{"compound": "trigonal CaEuCu2As2", "space_group": "P-3m1", "method": "HSE06", "calculated band gap [eV]": 0.00}
{"compound": "monoclinic C18H20", "space_group": "P21/c", "method": "HSE06", "calculated band gap [eV]": 5.29}
{"compound": "orthorhombic CsAu2AsS4", "space_group": "I222", "method": "HSE06", "calculated band gap [eV]": 2.23}
{"compound": "monoclinic CsAlH5As3O12", "space_group": "Cc", "method": "r2SCAN", "calculated band gap [eV]": 4.52}
{"compound": "triclinic C17H13ClFNO3", "space_group": "P-1", "method": "HSE06", "calculated band gap [eV]": 2.89}
{"compound": "orthorhombic YTaC2", "space_group": "Pnma", "method": "HSE06", "calculated band gap [eV]": 0.00}
{"compound": "orthorhombic CsAgCu2Cl4", "space_group": "I222", "method": "HSE06", "calculated band gap [eV]": 3.54}
{"compound": "Sc6Sb2Te3Se", "space_group": "C2/m", "method": "r2SCAN", "calculated band gap [eV]": 0.00}
{"compound": "norrishite (KLiMn2Si4O12)", "method": "HSE06", "calculated band gap [eV]": 4.29}
{"compound": "orthorhombic SrSnS3", "space_group": "Pnma", "method": "GW (G₀W₀@r2SCAN)", "calculated band gap [eV]": 1.83}
{"compound": "cubic Cs2AgLuF6", "space_group": "Fm-3m", "method": "HSE06", "calculated band gap [eV]": 5.28}
{"compound": "monoclinic Rb2SrCd2Te4", "space_group": "C2/m", "method": "HSE06", "calculated band gap [eV]": 2.16}
{"compound": "Pd4CuAg3", "space_group": "I4/mmm", "method": "r2SCAN", "calculated band gap [eV]": 0.00}
{"compound": "monoclinic C17H15NS", "space_group": "P21", "method": "HSE06", "calculated band gap [eV]": 3.40}
{"compound": "tetragonal Ru4AgGa5", "space_group": "P4/mmm", "method": "r2SCAN", "calculated band gap [eV]": 0.00}
{"compound": "epsilon-lutetium(III) sulfide", "method": "GW (G₀W₀@r2SCAN)", "calculated band gap [eV]": 4.07, "expt.": "band gap 3.18 eV (corundum)"}
{"compound": "orthorhombic Rb5NbS4Cl2", "space_group": "Amm2", "method": "HSE06", "calculated band gap [eV]": 3.49}
{"compound": "cubic Zn4P6N12Se", "space_group": "I-43m", "method": "HSE06", "calculated band gap [eV]": 5.86}
{"compound": "tetragonal Cs2TlZrOF5", "space_group": "I4mm", "method": "HSE06", "calculated band gap [eV]": 5.34}
{"compound": "monoclinic CsNaAgCl3", "space_group": "P21/m", "method": "HSE06", "calculated band gap [eV]": 4.16}
{"compound": "monoclinic chromium(VI) oxide", "space_group": "C2/c", "method": "HSE06", "calculated band gap [eV]": 3.77, "expt.": "CrO3 (Ama2): optical gap 2.0 eV (crystalline)"}
{"compound": "rhombohedral CsCu2SbCl6", "space_group": "R-3", "method": "HSE06", "calculated band gap [eV]": 3.32}
{"compound": "monoclinic Ba2P7Cl", "space_group": "P21/m", "method": "HSE06", "calculated band gap [eV]": 2.06}
{"compound": "triclinic C18H20Li2O12", "space_group": "P-1", "method": "HSE06", "calculated band gap [eV]": 2.38}